DFT results

HfSi3C4 [Amm2] by GFN1-xTB (tight binding) (remark: doubtful) → harmonic average of the effective mass of holes over crystal directions 2.494 m0
I5 Li2 Rb3 [Immm] by DFT (LDA) (remark: doubtful) → harmonic average of the effective mass of holes over crystal directions 0.758 m0
Al6 As3 P1 Sb2 [P-4m2] by TM → harmonic average of the effective mass of holes over crystal directions 0.267 m0
Al6P5As [P3m1] by DFT (r2SCAN) → harmonic average of the effective mass of holes over crystal directions 0.411 m0
Pb3SSeTe [P3m1] by DFT (r2SCAN) → harmonic average of the effective mass of holes over crystal directions 0.603 m0
S3 Sr1 [P-421m] by DFT-PBEsol → harmonic average of the effective mass of holes over crystal directions 1.059 m0, Hill shear modulus 29.62 GPa, Hill-averaged Young's modulus 73.08 GPa, C11 79.24 GPa, C12 44.53 GPa, C13 21.47 GPa
Ca3SeC3 [P-6m2] by mBJ → harmonic average of the effective mass of holes over crystal directions 0.822 m0
Bi2 In1 S4 Tl1 [R-3m], periodic 1/1 multilayer by mBEEF → harmonic average of the effective mass of holes over crystal directions 0.263 m0
Ga1 In1 S2 Te2 Zn1 [P1] by DFT (r2SCAN) → harmonic average of the effective mass of holes over crystal directions 0.314 m0, maximum phonon frequency at Γ (simulation cell) 320.9 cm^-1, mixing energy relative to ZnInGaTe4 and ZnInGaS4 in the I-4 structure 25.34 meV atom⁻¹
Ag1 Cl1 Cs2 [P4/mmm] by DFT-PBEsol → harmonic average of the effective mass of holes over crystal directions 0.305 m0, Hill shear modulus 8.83 GPa, Hill-averaged Young's modulus 21.87 GPa, C11 24.06 GPa, C12 7.90 GPa
As1 K2 Li4 Sb1 [Pmm2] by DFT-PBEsol → harmonic average of the effective mass of holes over crystal directions 0.346 m0, Hill shear modulus 12.37 GPa, Hill-averaged Young's modulus 30.59 GPa, VRH Poisson's ratio 0.237, longitudinal wave speed c_L in a polycrystal 3.768 km/s
Br1 Cl3 Sb4 Se4 [Cm] by rVV10 → harmonic average of the effective mass of holes over crystal directions 0.697 m0, Hill shear modulus 13.87 GPa, Hill-averaged Young's modulus 35.64 GPa, maximum phonon frequency at Γ (simulation cell) 220.4 cm^-1, mixing energy relative to SbSeCl and SbSeBr in the P63mc structure 1.052 meV atom⁻¹, VRH Poisson's ratio 0.285
Pb7 Se5 Te2 [R-3m] by DFT (r2SCAN) → harmonic average of the effective mass of holes over crystal directions 0.165 m0
Al1 As1 Ga4 Sb4 [I-4m2] by DFT (LDA) (remark: doubtful: the gap is so narrow that the bands may be inverted) → harmonic average of the effective mass of holes over crystal directions 0.052 m0
B2 Bi1 Fe1 O6 [R-3] by DFT (r2SCAN) (remark: not the ground state) → harmonic average of the effective mass of holes over crystal directions 1.199 m0, highest spin moment of any atom 4.120 μB
Cd1 Hf2 Mg2 O8 Zn1 [Imm2] by DFT-PBEsol (remark: doubtful) → harmonic average of the effective mass of holes over crystal directions 1.003 m0
Hf1 Na2 O6 Se1 [R-3] by DFT (r2SCAN) → harmonic average of the effective mass of holes over crystal directions 2.767 m0
Ca1 Hg2 S5 Zn2 [R3m] by mBJ → harmonic average of the effective mass of holes over crystal directions 0.660 m0
Ge1 Si3 Sn6 [R3m] by HISS → harmonic average of the effective mass of holes over crystal directions 0.119 m0, mixing energy relative to Sn3Ge2 and Sn3Si2 in the R3m structure 4.876 meV atom⁻¹
Au1 Cl2 I1 K2 Rb2 [P2/m] by r2SCAN+SOC → harmonic average of the effective mass of holes over crystal directions 1.699 m0, mixing energy relative to Rb4AuICl2 and K4AuICl2 in the P2/m structure 10.62 meV atom⁻¹
Ca3 S1 Te2 [I4/mmm] by DFT (r2SCAN) → harmonic average of the effective mass of holes over crystal directions 0.370 m0
As1 Bi2 Ca4 Cd2 Sb1 [Cm] by SCAN+rVV10 → harmonic average of the effective mass of holes over crystal directions 0.101 m0
NaBeP [P4/nmm] by PBEsol+SOC → harmonic average of the effective mass of holes over crystal directions 0.394 m0
Al2 As6 Ga1 In3 [P3m1] by MS-B86bl (remark: doubtful: the gap is so narrow that the bands may be inverted) → harmonic average of the effective mass of holes over crystal directions 0.077 m0